DFT-r2SCAN predicts that Bi2 Se1 (P$\bar{3}$m1, no. 164) ((10$\bar{1}$0) in-plane biaxial strain of +3%) has a c-axis length of 25.18 angstrom, a density of 8.392 g/cm³, a mean NN distance of 3.001 angstrom, a distance from selenium to the closest atom in its first coordination shell of 2.915 angstrom, a longest center-to-vertex distance in the Se coordination polyhedron of 3.446 angstrom and a strain along the (10$\bar{1}$0) plane normal of -2.481 %.
DFT-PBE predicts that cinnabar-type CdTe (P3121) (-3% biaxial strain in the (10-10) plane) has a c-axis length of 10.12 angstrom, a density of 6.428 g/cm³, a mean NN distance of 2.844 angstrom, a distance from tellurium to the closest atom in its first coordination shell of 2.834 angstrom, a longest center-to-vertex distance in the Te coordination polyhedron of 2.876 angstrom and a strain along the (10$\bar{1}$0) plane normal of 3.188 %. Measurements on unstrained CdTe (F-43m) find a density of 5.85 g/cm³ (polycrystal, hot-pressed).